Calculated properties

[optB88-vdW] Na2LaYTeS3 in Pm (remark: doubtful: it includes the strain energy of another functional's geometry): excess enthalpy over a mechanical mixture of P2/m Na2LaYS4 and P2/m Na2LaYTe4 = 39.78 meV/atom
[HSE06] monoclinic Na2LaYTe2S2 in #10 (remark: doubtful: it includes the strain energy of another functional's geometry): excess enthalpy over a mechanical mixture of P2/m Na2LaYS4 and P2/m Na2LaYTe4 = 74.34 meV/atom